DFT results

* sodium tetraiodoindate in #82: DFT-r2SCAN directional harmonic mean hole mass ⟨1/m_h*⟩⁻¹ 1.308 m₀
* strontium nitride fluoride in #166: MVS (remark: doubtful) directional harmonic mean hole mass ⟨1/m_h*⟩⁻¹ 3.122 m₀
* beryllium cadmium selenide (BeCd2Se3) in #156: DFT (LDA) directional harmonic mean hole mass ⟨1/m_h*⟩⁻¹ 0.237 m₀
* scandium bismuth sulfide (ScBiS2) in #1: DFT-r2SCAN directional harmonic mean hole mass ⟨1/m_h*⟩⁻¹ 0.208 m₀, shear modulus (VRH average) 17.25 GPa, Young's modulus (Voigt–Reuss–Hill average) 45.61 GPa, VRH Poisson's ratio 0.322, longitudinal acoustic velocity (polycrystalline average) 3.569 km s⁻¹
* CsLi2BiBr6 in R-3: DFT-PBEsol directional harmonic mean hole mass ⟨1/m_h*⟩⁻¹ 1.857 m₀, shear modulus (VRH average) 6.21 GPa, Young's modulus (Voigt–Reuss–Hill average) 15.96 GPa, C11 25.86 GPa, C12 8.42 GPa
* Ba3GeSe5 in #140: GLLB-SC directional harmonic mean hole mass ⟨1/m_h*⟩⁻¹ 0.676 m₀
* niobium rhodium germanide (NbRhGe) in #216: DFT-PBEsol directional harmonic mean hole mass ⟨1/m_h*⟩⁻¹ 0.403 m₀, shear modulus (VRH average) 74.78 GPa, Young's modulus (Voigt–Reuss–Hill average) 198.6 GPa, C11 265.7 GPa, C12 156.0 GPa
* magnesium mercury telluride (MgHg2Te3) in #36: DFT (LDA) directional harmonic mean hole mass ⟨1/m_h*⟩⁻¹ 0.094 m₀
* barium bismuth niobium oxide (Ba2BiNbO6) in #12: TASK (remark: doubtful) directional harmonic mean hole mass ⟨1/m_h*⟩⁻¹ 0.380 m₀
* bismuth aluminum selenide (BiAlSe3) in #160: TASK directional harmonic mean hole mass ⟨1/m_h*⟩⁻¹ 0.445 m₀
* CaZn3O4 in R3m: DFT (LDA) directional harmonic mean hole mass ⟨1/m_h*⟩⁻¹ 1.000 m₀
* BaSrSTe in #160: optPBE-vdW directional harmonic mean hole mass ⟨1/m_h*⟩⁻¹ 0.493 m₀
* Li4BaAs2 in R-3m: TASK directional harmonic mean hole mass ⟨1/m_h*⟩⁻¹ 0.496 m₀
* Al4SnSb2Te in #121: DFT-PBEsol directional harmonic mean hole mass ⟨1/m_h*⟩⁻¹ 0.178 m₀, max. Γ phonon freq. (computed cell) 332.4 cm-1
* LiThNS in #166: DFT-r2SCAN directional harmonic mean hole mass ⟨1/m_h*⟩⁻¹ 1.017 m₀
* MgZn3O2S2 in #5: DFT (LDA) directional harmonic mean hole mass ⟨1/m_h*⟩⁻¹ 0.489 m₀, energy of mixing ΔE_mix (reference states: Zn2OS and Mg2OS, both in space group I-42d) -1.506 meV per atom
* TiSiC2 in #156: N12 directional harmonic mean hole mass ⟨1/m_h*⟩⁻¹ 0.261 m₀, shear modulus (VRH average) 77.25 GPa, Young's modulus (Voigt–Reuss–Hill average) 203.5 GPa, C11 356.6 GPa, C12 133.2 GPa
* NaGaSnO4 in I-4: DFT (LDA) directional harmonic mean hole mass ⟨1/m_h*⟩⁻¹ 1.037 m₀
* BePb3S2Te2 in #160: AK13 directional harmonic mean hole mass ⟨1/m_h*⟩⁻¹ 0.863 m₀
* cesium potassium sodium carbide (CsKNa2C4) in #25: rMS-RPBEl (remark: doubtful) directional harmonic mean hole mass ⟨1/m_h*⟩⁻¹ 2.277 m₀
* TiSiO4 in C2221: TASK (remark: doubtful) directional harmonic mean hole mass ⟨1/m_h*⟩⁻¹ 1.698 m₀
* PbGe2Si3N8 in #166: DFT (LDA) directional harmonic mean hole mass ⟨1/m_h*⟩⁻¹ 0.924 m₀, shear modulus (VRH average) 185.3 GPa, Young's modulus (Voigt–Reuss–Hill average) 440.9 GPa, C11 523.4 GPa, C12 122.3 GPa
* Ra3Sr3SO5 in Cm: DFT-r2SCAN (remark: doubtful) directional harmonic mean hole mass ⟨1/m_h*⟩⁻¹ 1.520 m₀
* lithium calcium titanium oxide (Li2CaTiO4) in #121: r²SCAN+SOC directional harmonic mean hole mass ⟨1/m_h*⟩⁻¹ 3.071 m₀
* MgCdZn2Te3S in #8: optPBE-vdW directional harmonic mean hole mass ⟨1/m_h*⟩⁻¹ 0.225 m₀, energy of mixing ΔE_mix (reference states: MgCdZn2S4 and MgCdZn2Te4, both in space group Cm) 40.85 meV per atom
* half-Heusler NbIrSn: DFT-HSE06 (remark: doubtful) directional harmonic mean hole mass ⟨1/m_h*⟩⁻¹ 0.665 m₀
* Sc2O2ClBr in #99: DFT-HSE06 (remark: doubtful) directional harmonic mean hole mass ⟨1/m_h*⟩⁻¹ 0.953 m₀
* K2MoOBr5 in #107: DFT (LDA) (remark: doubtful: the gap is so narrow that the bands may be inverted) directional harmonic mean hole mass ⟨1/m_h*⟩⁻¹ 1.914 m₀
* vanadium iridium germanide (VIrGe) in #216: DFT-PBEsol (remark: doubtful: the gap is so narrow that the bands may be inverted) directional harmonic mean hole mass ⟨1/m_h*⟩⁻¹ 0.871 m₀
* Cs2SiCl6 in #225: MVS (remark: doubtful) directional harmonic mean hole mass ⟨1/m_h*⟩⁻¹ 2.852 m₀
* Mg2LaTaO6 in R-3: DFT-HSE06 (remark: doubtful) directional harmonic mean hole mass ⟨1/m_h*⟩⁻¹ 1.429 m₀
* SbTaO4 in #36: r²SCAN+D3(BJ)-ATM directional harmonic mean hole mass ⟨1/m_h*⟩⁻¹ 2.351 m₀